{"formula": "Ti₆Rh₈NiPd", "sg": "#139", "xc": "OFR2", "remark": "doubtful: it includes the strain energy of another functional's geometry", "formation enthalpy [eV per atom]": -0.67}
{"formula": "AuCuIn₄", "sg": "#123", "case": "(101) surface, d_slab = 11.1 Å", "xc": "EV93", "work function [eV]": 3.55}
{"formula": "Ruddlesden–Popper Sr₃Ti₂O₇", "sg": "#139", "case": "Ir-on-Sr substitution (9-fold site), 1 out of 12", "xc": "mBEEF", "total magnetization of the cell [μ_B]": 0.999, "largest atomic spin magnetic moment [μ_B]": 0.702}
{"formula": "GaAlNAs", "sg": "Cm", "case": "neutral Al vacancy (next to 3 N), 36-atom cell, from the pure elements", "xc": "DFT-HSE06", "remark": "doubtful: it includes the strain energy of another functional's geometry", "formation energy E_f [eV]": 5.01}
{"formula": "Ba₃Sc₂WO₉", "sg": "#164", "case": "neutral Sc self-interstitial, vs. pure elements, 30 atoms/cell", "xc": "r²SCAN+rVV10", "formation energy E_f [eV]": 3.49}
{"formula": "TiCr₂MnO₈", "sg": "#8", "xc": "PET-OMat-S (machine-learned potential)", "volume [Å³/atom]": 11.7}
{"formula": "ordered Sc₀.₃₇₅Ga₀.₃₇₅Al₀.₂₅N", "sg": "#35", "xc": "DFT-HSE06", "calculated largest energy gap near the Fermi level [eV]": 3.711, "calculated E_gap (HOMO-LUMO) [eV]": 3.711}
{"formula": "BaWN3", "sg": "C2/m", "case": "(010) surface, 7.7 Å film", "xc": "mBEEF", "remark": "doubtful: it includes the strain energy of another functional's geometry", "surface formation energy [J/m^2]": 0.60}
{"formula": "Cu₂GeTeSe₂", "sg": "#36", "xc": "DFT-PBEsol", "ΔE_mix vs. Cmc21 Cu₂GeSe₃ and Cmc21 Cu₂GeTe₃ [meV/atom]": 2.161}
{"formula": "Ni₃Cu", "sg": "#44", "case": "(100) surface, d_slab = 3.7 Å", "xc": "DFT-HSE06", "remark": "doubtful: it includes the strain energy of another functional's geometry", "surface formation energy [J/m^2]": 1.53}
{"formula": "AuCoF₆", "case": "neutral vacant F site (site 2 of 3) in a sheet, 32-atom simulation cell", "xc": "HSEsol", "remark": "doubtful", "ionization potential (IP) [eV]": 8.23}
{"formula": "Ti₂Al", "sg": "#194", "case": "(101̄0) surface, d_slab = 3.9 Å", "xc": "DFT-r2SCAN", "surface formation energy [J/m^2]": 2.37}
{"formula": "Y₃Ir", "sg": "#62", "xc": "DFT (LDA)", "remark": "doubtful: it includes the strain energy of another functional's geometry", "formation enthalpy [eV per atom]": -0.52}
{"formula": "MgAg5Ga6", "sg": "C2/m", "case": "(010) surface, 13.2 Å film", "xc": "DFT-r2SCAN", "calculated Eg [eV]": 0.00}
{"formula": "PbBi2TeSe3", "sg": "P2/m", "xc": "r²SCAN+rVV10", "hole effective mass mh* harmonically averaged over directions [m0]": 0.224, "ΔE_mix vs. R3̄m PbBi₂Te₄ and R3̄m PbBi₂Se₄ [meV/atom]": -8.986}
{"formula": "HfTi4Te10", "sg": "P-3m1", "case": "Se substituting for Te (site 5 of 5), 1 in 30", "xc": "HSE06+D3(BJ)", "density of electronic states g(E) within roughly 0.4 eV on either side of the Fermi level [states/eV per atom]": 0.316}
{"formula": "In8PAs7", "sg": "Cm", "xc": "HISS+SOC", "calculated largest energy gap near the Fermi level [eV]": 0.637, "calculated E_gap (HOMO-LUMO) [eV]": 0.637}
{"formula": "ordered BaCaZn₀.₂₅Cd₀.₇₅", "sg": "#8", "xc": "DFT-PBEsol", "formation enthalpy [eV per atom]": -0.17}
{"formula": "Sc₆Sn₂Si", "sg": "#189", "case": "(101̄0) surface, d_slab = 6.6 Å", "xc": "DFT-r2SCAN", "work function [eV]": 3.66}
{"formula": "GeC", "sg": "P3m1", "case": "B substituting for C (site 4 of 5), 1 in 15", "xc": "DFT-r2SCAN", "energy of substitution [eV]": 0.92}
{"formula": "ordered Hf₀.₂Zr₀.₈Se₁.₄Te₀.₆", "sg": "#156", "xc": "HSE03", "density of electronic states g(E) within roughly 0.4 eV on either side of the Fermi level [states/eV per atom]": 0.163}
{"formula": "CoPdNi", "sg": "#12", "xc": "HISS", "calculated Eg [eV]": 0.00}
{"formula": "SrCa₂LaIr", "sg": "#123", "xc": "DFT-HSE06", "C33 [GPa]": 99.41, "C44 [GPa]": 18.05, "isotropic Poisson ratio (VRH)": 0.266}
{"formula": "Sr₃HfGe₂O₉", "sg": "#164", "case": "P-on-O substitution (next to 1 Ge and 1 Hf), 1 out of 27", "xc": "DFT-PBEsol", "total magnetization of the cell [μ_B]": 1, "largest atomic spin magnetic moment [μ_B]": 0.332}